First-principles data

With PBEsol on HSE06 geometries, we obtain for Sb on Si's site next to interstitial C in diamond cubic Si in Fd-3m (charge +2, spin 1/2, about Cs symmetry, nucleus: Si with 4 Si at 2.34 to 2.36 Å, 3.25 Å from the atom with the most spin, mean of 2 alike) (remark: another electronic state than HSE06's) a net unpaired spin inside the atomic Voronoi polyhedron of 0.019 electrons.

Calculations on Co on Hf's site in monoclinic HfO2 in P21/c (charge +2, spin 3/2, about C1 symmetry, nucleus: Hf with 7 O at 2.02 to 2.30 Å, 3.85 Å from the atom with the most spin) with r²SCAN on HSE06 geometries (remark: a lower, rearranged state exists; the ground state is unsure) yield a net unpaired spin inside the atomic Voronoi polyhedron of -0.020 electrons.

Calculations on Al on Si's site next to F on O's site in alpha-quartz SiO2 in P3221 (charge -1, spin 1/2, about C1 symmetry, nucleus: Si with 3 O at 1.63 to 1.65 Å, with the most spin) with DD-PBE0 on HSE06 geometries (remark: this charge is never the stable one) yield a net unpaired spin inside the atomic Voronoi polyhedron of 0.561 electrons.

With PBEsol on HSE06 geometries, we obtain for interstitial N in 4H-SiC in P63mc (4H polytype, charge +2, spin 1/2, about Cs symmetry, nucleus: Si with 3 C at 1.83 to 1.86 Å and 1 N at 1.84 Å, 1.84 Å from the atom with the most spin, mean of 2 alike) a net unpaired spin inside the atomic Voronoi polyhedron of 0.003 electrons.

Calculations on B on Si's site next to O on N's site in beta-Si3N4 in P63/m (charge -1, spin 1/2, on the N site with 3 Si at a mean 1.74 Å, about C1 symmetry, nucleus: Si with 4 N at 1.71 to 1.80 Å and 1 B at 2.27 Å, 2.27 Å from the atom with the most spin) with HSE06 hybrid DFT (remark: this charge is never the stable one) yield a net unpaired spin inside the atomic Voronoi polyhedron of 0.112 electrons, a local s-channel spin population (PAW-sphere projection) of 0.001 electrons, a p-orbital spin population in the atom's PAW sphere of 0.030 electrons and an integrated d spin density inside the atomic PAW sphere of 0.030 electrons.